Computed values

* BiScTe₃ (space group No. 160), vanadium atom occupying a scandium lattice site: r²SCAN+rVV10 with HSE06 band edges zero phonon line (electron capture at charge 0) 1.05 eV, relaxation energy (electron capture at charge 0) 0.14 eV, mean phonon energy (electron capture at charge 0) 20 meV, lower bound on the Huang Rhys factor (electron capture at charge 0) 7.3, classical barrier to nonradiative capture (electron capture at charge 0) 1.44 eV, emission peak if radiative (electron capture at charge 0) 0.91 eV
* Gd₂Ti₁.₅Sn₀.₅O₇ (space group No. 227), random alloy: r2SCAN mean sizes of spin moments in atomic spheres (Gd) 6.83 μB
* ZrCl3 (space group C2/m): r²SCAN+rVV10 layer thickness between outermost nuclei 3.37 Å, layer spacing in the crystal 6.07 Å, shortest contact between layers 3.52 Å
* AsSbSe₃ (space group No. 62): HSE06 theoretical layer band gap 1.32 eV
* beta-NNbO, niobium-site vacancy (VNb): HSE06 transition level above valence band (+3/+1) 1.33 eV, transition level below conduction band (+3/+1) 1.44 eV, transition level above valence band (+1/-5) 1.98 eV, transition level below conduction band (+1/-5) 0.79 eV
* Ag2CuAsS4 (space group I-4), (101) surface, ending in half a plane of Ag over S, from the bulk band edges: HSE06 electron affinity 4.36 eV
* Al₂As₄Ca₃ (space group No. 15), aluminum-on-arsenic antisite (AlAs), 8f site at (0.11, 0.33, 0.48): r²SCAN with HSE06 band edges (remark: further charges may be stable) unpaired electrons (charge +2) 0.00, unpaired electrons (charge +1) 1, unpaired electrons (charge -1) 1, unpaired electrons (charge -2) 0.00
* Cr₂CuS₄(111) (space group No. 227), terminated by a half layer of Cr, with Cu beneath: r2SCAN outer atoms move out from slab middle (Cr) -0.29 Å
* Rh6GaAl5 (space group Cmmm), (001) surface, ending in half a plane of GaAl2 over 3 Rh: r2SCAN work function 4.32 eV
* CaO₁₁P₄ (space group No. 64), self-trapped hole: r2SCAN trapping energy 1.38 eV, level above valence band 2.94 eV, distortion energy 1.56 eV
* orthorhombic BMn₂(111), Mn-terminated, with 2 Mn beneath: r2SCAN surface energy 2.70 J/m²
* Cl₂GdH (space group No. 194): r²SCAN+rVV10 layer thickness between outermost nuclei 3.52 Å, layer strain when freed 0.0 %, layer spacing in the crystal 6.46 Å, shortest contact between layers 3.67 Å
* IrAg2Zn3 (space group Cmmm), neutral Ir vacancy, Ir-rich: r2SCAN unrelaxed formation energy 1.20 eV, change of net moment 0.0 μB
* Fe2Te (space group P-3m1): r²SCAN+rVV10 theoretical layer band gap 0.00 eV
* Ge4SeS3 (space group P-1), F on Se's site: HSE06 (remark: further charges may be stable) transition level above valence band (+1/-1) 1.16 eV, transition level below conduction band (+1/-1) 0.48 eV
* alpha-O₆P₂Zn (space group No. 15), lithium atom occupying a zinc lattice site (LiZn): r²SCAN with HSE06 band edges (remark: further charges may be stable) emission width at 300 K (electron capture at charge 0) 0.94 eV